When H-covered Cu(110) at a coverage of 1.4 H atoms/nm², starting from the clean surface (in-plane supercell area: 0.72 nm2) is calculated with r2SCAN+rVV10 (remark: from a provisional projection), the mean ICOHP of the intact back bonds to Cu before the modification (surface Cu bonded to 1 H of the added atoms) is -0.89 eV and the mean ICOHP of the intact back bonds to Cu after the modification (surface Cu bonded to 1 H of the added atoms) is -0.81 eV.